DFT results

| Formula | Space group | Functional | Result |
|---|---|---|---|
| La2MgTiO6 | P21/c | r2SCAN | mean on site force constant (La) 181 N/m; mean on site force constant (Mg) 188 N/m; mean on site force constant (Ti) 343 N/m; mean on site force constant (O) 171 N/m |
| La6MnSn2S14 | P3 | r2SCAN | mean on site force constant (La) 110 N/m; mean on site force constant (Mn) 63 N/m; mean on site force constant (Sn) 246 N/m; mean on site force constant (S) 105 N/m |
| BaGeTeO₆ | P6̄c2 | r2SCAN | mean on site force constant (Ba) 100 N/m; mean on site force constant (Ge) 425 N/m; mean on site force constant (Te) 765 N/m; mean on site force constant (O) 246 N/m |
| double perovskite Ca₃TeO₆ | - | r2SCAN | mean on site force constant (Ca) 138 N/m; mean on site force constant (Te) 763 N/m; mean on site force constant (O) 204 N/m |
| BiLaSr₂O₆ | R3̄ | r2SCAN | mean on site force constant (Sr) 98 N/m; mean on site force constant (La) 212 N/m; mean on site force constant (Bi) 472 N/m; mean on site force constant (O) 137 N/m |
| Sn₂ZnY | P4/nmm | r2SCAN | mean on site force constant (Y) 99 N/m; mean on site force constant (Zn) 57 N/m; mean on site force constant (Sn) 86 N/m |
| CoCaP₂O₇ | P1̄ | r2SCAN+U | mean on site force constant (Ca) 118 N/m; mean on site force constant (Co) 142 N/m; mean on site force constant (P) 1027 N/m; mean on site force constant (O) 360 N/m |
| Rb₂Ni(H₂P₂O₇)₂·2H₂O | P1̄ | r2SCAN+U | mean on site force constant (Rb) 31 N/m; mean on site force constant (Ni) 205 N/m; mean on site force constant (H) 220 N/m; mean on site force constant (P) 1044 N/m; mean on site force constant (O) 415 N/m |
| salesite CuIO₄H | - | r2SCAN+rVV10 | mean on site force constant (Cu) 226 N/m; mean on site force constant (H) 244 N/m; mean on site force constant (I) 558 N/m; mean on site force constant (O) 256 N/m |
| Hg₂MgS₃ | Cmc2₁ | r2SCAN+rVV10 | mean on site force constant (Mg) 112 N/m; mean on site force constant (Hg) 70 N/m; mean on site force constant (S) 120 N/m |
| GaTa₂C MAX phase | P6₃/mmc | r2SCAN | mean on site force constant (Ta) 290 N/m; mean on site force constant (Ga) 110 N/m; mean on site force constant (C) 291 N/m |
| NaMnAs | P4/nmm | r2SCAN | mean on site force constant (Na) 31 N/m; mean on site force constant (Mn) 107 N/m; mean on site force constant (As) 110 N/m |
| metavariscite (AlPO₄·2H₂O) | - | r2SCAN | mean on site force constant (Al) 324 N/m; mean on site force constant (H) 256 N/m; mean on site force constant (P) 1044 N/m; mean on site force constant (O) 451 N/m |
| C5H3N3 | P212121 | r2SCAN+rVV10 | mean on site force constant (C) 823 N/m; mean on site force constant (H) 231 N/m; mean on site force constant (N) 611 N/m |
| linarite (PbCuSO₆H₂) | - | r2SCAN+rVV10 | mean on site force constant (Pb) 94 N/m; mean on site force constant (Cu) 255 N/m; mean on site force constant (H) 241 N/m; mean on site force constant (S) 1160 N/m; mean on site force constant (O) 352 N/m |
| BaAl2TeO6 | C2/c | r2SCAN | mean on site force constant (Ba) 145 N/m; mean on site force constant (Al) 405 N/m; mean on site force constant (Te) 439 N/m; mean on site force constant (O) 234 N/m |
| MnZn₄Te₅ | I4̄ | r2SCAN+rVV10 | mean on site force constant (Zn) 86 N/m; mean on site force constant (Mn) 96 N/m; mean on site force constant (Te) 121 N/m |
| tetragonal Na3PS4 | P-421c | r2SCAN | mean on site force constant (Na) 30 N/m; mean on site force constant (P) 371 N/m; mean on site force constant (S) 135 N/m |
| Mg₂AsN₃ | Cmc2₁ | r2SCAN | mean on site force constant (Mg) 175 N/m; mean on site force constant (As) 578 N/m; mean on site force constant (N) 294 N/m |
| YAu2(SO4)4 | C2/m | r2SCAN | mean on site force constant (Y) 145 N/m; mean on site force constant (Au) 349 N/m; mean on site force constant (S) 1189 N/m; mean on site force constant (O) 371 N/m |
| FeCs₃Br₅ | I4/mcm | r2SCAN+U+rVV10 | mean on site force constant (Cs) 26 N/m; mean on site force constant (Fe) 121 N/m; mean on site force constant (Br) 46 N/m |
| orthorhombic Ag₂SO₄ | Fddd | r2SCAN | mean on site force constant (Ag) 55 N/m; mean on site force constant (S) 1114 N/m; mean on site force constant (O) 324 N/m |
| TaHfO₃N | P2₁ | r2SCAN | mean on site force constant (Hf) 376 N/m; mean on site force constant (Ta) 469 N/m; mean on site force constant (O) 243 N/m; mean on site force constant (N) 296 N/m |
| Bi₃Sr₅ | P6₃/mcm | r2SCAN+rVV10 | mean on site force constant (Sr) 53 N/m; mean on site force constant (Bi) 65 N/m |
| C₆H₈MnO₄ | C2/c | r2SCAN+rVV10 | mean on site force constant (Mn) 144 N/m; mean on site force constant (H) 225 N/m; mean on site force constant (C) 817 N/m; mean on site force constant (O) 406 N/m |
| NaCu₂Se₂O₁₀H₂ | C2/m | r2SCAN | mean on site force constant (Na) 24 N/m; mean on site force constant (Cu) 303 N/m; mean on site force constant (H) 255 N/m; mean on site force constant (Se) 882 N/m; mean on site force constant (O) 289 N/m |
| Cu₃P₂S₈ | P3̄m1 | r2SCAN+rVV10 | mean on site force constant (Cu) 92 N/m; mean on site force constant (P) 351 N/m; mean on site force constant (S) 149 N/m |
| Sn₂MgK₂S₆ | C2/m | r2SCAN+rVV10 | mean on site force constant (K) 36 N/m; mean on site force constant (Mg) 78 N/m; mean on site force constant (Sn) 180 N/m; mean on site force constant (S) 114 N/m |
| Cu₂Ba₂SeSF₂ | P4mm | r2SCAN | mean on site force constant (Ba) 102 N/m; mean on site force constant (Cu) 29 N/m; mean on site force constant (Se) 94 N/m; mean on site force constant (S) 84 N/m; mean on site force constant (F) 66 N/m |
| GdTlTe₂ | R3̄m | r2SCAN+rVV10 | mean on site force constant (Tl) 25 N/m; mean on site force constant (Gd) 94 N/m; mean on site force constant (Te) 70 N/m |
| MgSb₂Se₄ | C2/m | r2SCAN+rVV10 | mean on site force constant (Mg) 68 N/m; mean on site force constant (Sb) 111 N/m; mean on site force constant (Se) 88 N/m |
| Cd₇HgTe₈ | F4̄3m | r2SCAN+rVV10 | mean on site force constant (Hg) 62 N/m; mean on site force constant (Cd) 76 N/m; mean on site force constant (Te) 105 N/m |